Calculated properties

CaNiH3 [Pm-3m]; r²SCAN; ωp,min over all directions: 5.26 eV; plasma frequency maximized over polarization directions: 5.26 eV; root-mean-square Fermi speed ⟨v_F²⟩^(1/2): 7.45 10⁵ m/s; resistivity–mean free path product: 13.3 10⁻¹⁶ Ω m²; resistivity × electron MFP, best axis: 13.3 10⁻¹⁶ Ω m²; highest ρλ among the transport axes: 13.3 10⁻¹⁶ Ω m²
tetragonal bismuth cobaltite [P4mm, #99]; r²SCAN+U; highest magnetic moment on any atom: 2.72 μB; μ0M: 0.00 T; ferromagnetic stabilization energy relative to the lowest competing magnetic order: -142 meV per magnetic atom [expt.: ordered moment = 2.93 μB (tetragonal, for Co, 300 K)]
RbYO2 [P6_3/mmc, #194]; HSE; ΔHf: -2.77 eV atom⁻¹
Pb4Bi2O7 [Fmm2, #42]; r²SCAN+rVV10; ΔHf: -1.23 eV atom⁻¹
KAlSn [P6_3/mmc, #194]; r²SCAN; mean atomic volume: 33.9 A^3/atom
SrLaBr5 [P2_1/m, #11]; r²SCAN; ion-clamped dielectric constant: 3.45
Ti2Ge2SbTe [P4/nmm, #129]; r²SCAN; net spin moment: 0.00 μ_B/atom
Co2NiBe3 [P-3m1]; r²SCAN, harmonic; ratio of upper to lower edge energy of the lowest-energy phonon gap with the r2SCAN meta-GGA (taken as 1 if gapless): 1.74; maximum phonon frequency (r2SCAN): 544 cm^-1; minimum optical phonon frequency at q = 0 (r2SCAN, imaginary given as negative): 229 cm^-1; centroid of the Ni-projected phonon DOS calculated with r2SCAN: 234 cm^-1; RMS displacement of Ni along one axis at 298 K (r2SCAN): 0.058 angstrom; RMS displacement of Ni along one axis at 0 K (r2SCAN): 0.0369 angstrom